DFT results

gaseous Zn(iBu) (name: isobutylzinc) was studied in PBE0-D3(BJ)//ωB97X-D3(BJ) (remark: not checked against measurements), where its vertical ionisation energy (VIE) equals 6.89 eV, its first adiabatic ionization energy equals 6.73 eV, its vertical electron affinity equals 0.59 eV, its electron affinity (adiabatic) equals 0.71 eV and its vertical detachment energy (VDE) of the anion equals 0.78 eV.

gaseous ZnMe2(OMe2) (name: (dimethyl ether)dimethylzinc) was studied in ωB97M-V//ωB97X-D3(BJ) (remark: not checked against measurements), where its vertical ionisation energy (VIE) equals 8.85 eV and its first adiabatic ionization energy equals 7.96 eV.

Within B2GP-PLYP-D3(BJ)//ωB97X-D3(BJ), gaseous SiEtF3 (name: ethyltrifluorosilane) (remark: not checked against measurements) is found to have a vertical ionisation energy (VIE) of 12.05 eV and a first adiabatic ionization energy of 10.80 eV.

Within ωB97M-V//ωB97X-D3(BJ), gaseous SnS2 (name: tin disulfide) (remark: not checked against measurements) is found to have a vertical ionisation energy (VIE) of 9.74 eV, a first adiabatic ionization energy of 9.65 eV, a vertical electron affinity of 0.97 eV, an electron affinity (adiabatic) of 2.29 eV and a vertical detachment energy (VDE) of the anion of 3.09 eV.

gaseous GeH3(NiPr2) (name: (diisopropylamino)germane) was studied in r2SCAN-D4//ωB97X-D3(BJ) (remark: not checked against measurements), where its vertical ionisation energy (VIE) equals 7.48 eV and its first adiabatic ionization energy equals 7.09 eV.

Within PBE0-D3(BJ)//ωB97X-D3(BJ), gaseous LiI (name: lithium iodide) (remark: not checked against measurements) is found to have a vertical ionisation energy (VIE) of 8.44 eV, a first adiabatic ionization energy of 8.24 eV, a vertical electron affinity of 0.77 eV, an electron affinity (adiabatic) of 0.84 eV and a vertical detachment energy (VDE) of the anion of 0.86 eV.

gaseous CuH(dmap) (name: (1-dimethylamino-2-propoxo)hydridocopper) was studied in PBE0-D3(BJ)//ωB97X-D3(BJ) (remark: not checked against measurements), where its vertical ionisation energy (VIE) equals 8.21 eV, its adiabatic ionization potential with rearrangement of the cation equals 5.31 eV and its electron affinity (adiabatic) equals 1.60 eV.

Within PBE0-D3(BJ)//ωB97X-D3(BJ), gaseous HiPr-amd (name: N,N'-diisopropylacetamidine) is found to have a vertical ionisation energy (VIE) of 7.78 eV and a first adiabatic ionization energy of 7.43 eV.

Within r2SCAN-D4//ωB97X-D3(BJ), gaseous In(O2CH) (name: (formato)indium) (remark: not checked against measurements) is found to have a vertical ionisation energy (VIE) of 9.01 eV, a first adiabatic ionization energy of 8.91 eV, a vertical electron affinity of 0.39 eV, an electron affinity (adiabatic) of 0.44 eV and a vertical detachment energy (VDE) of the anion of 0.60 eV.

gaseous GaMe3(NHMe2) (name: (dimethylamine)trimethylgallium) was studied in ωB97M-V//ωB97X-D3(BJ) (remark: not checked against measurements), where its vertical ionisation energy (VIE) equals 8.75 eV and its first adiabatic ionization energy equals 7.69 eV.

gaseous Hacac (name: acetylacetone (enol)) was studied in B2GP-PLYP-D3(BJ)//ωB97X-D3(BJ), where its vertical ionisation energy (VIE) equals 9.13 eV and its first adiabatic ionization energy equals 8.74 eV.

gaseous InH(NH3) (name: amminehydridoindium) was studied in r2SCAN-D4//ωB97X-D3(BJ) (remark: not checked against measurements), where its vertical ionisation energy (VIE) equals 7.00 eV, its first adiabatic ionization energy equals 6.79 eV, its adiabatic electron affinity for forming the anion as weakly bound fragments equals 0.23 eV and its vertical electron detachment energy of the weakly bound anionic fragment complex equals 0.55 eV.

Within PBE0-D3(BJ)//ωB97X-D3(BJ), gaseous Co(MeCp)2 (name: bis(methylcyclopentadienyl)cobalt) (remark: the double hybrid and the other functionals disagree) is found to have a vertical ionisation energy (VIE) of 5.45 eV and a first adiabatic ionization energy of 5.25 eV.

Within r2SCAN-D4//ωB97X-D3(BJ), gaseous As(O)H2 (name: dihydridooxoarsenic) (remark: not checked against measurements) is found to have a vertical ionisation energy (VIE) of 10.18 eV, a first adiabatic ionization energy of 9.28 eV, a vertical electron affinity of 1.83 eV, an electron affinity (adiabatic) of 2.09 eV and a vertical detachment energy (VDE) of the anion of 2.18 eV.

Within PBE0-D3(BJ)//ωB97X-D3(BJ), gaseous Zn(OH)(Me-amd) (name: (N,N'-dimethylacetamidinato)(hydroxo)zinc) (remark: not checked against measurements) is found to have a vertical ionisation energy (VIE) of 7.71 eV and a first adiabatic ionization energy of 7.50 eV.

gaseous LiCp (name: (cyclopentadienyl)lithium) was studied in CCSD(T)//ωB97X-D3(BJ) (remark: not checked against measurements), where its vertical ionisation energy (VIE) equals 8.07 eV and its first adiabatic ionization energy equals 7.61 eV.